Computed values

LuTaO4 (I41/a), self-trapped hole by DFT (r2SCAN) -> trapping energy 0.45 eV, level above valence band 1.69 eV, distortion energy 1.24 eV, hopping barrier 0.12 eV
O9 Se2 V2 (No. 14), small electron polaron by r2SCAN+rVV10 -> trapping energy 0.43 eV, level below conduction band 1.01 eV, distortion energy 0.58 eV, hopping barrier 0.20 eV